Sn2GeSi (Pm) by r2SCAN -> smallest separation between two non-hydrogen atoms 2.457 angstrom
GeSi5 (P2/c) by PBEsol -> smallest separation between two non-hydrogen atoms 2.355 angstrom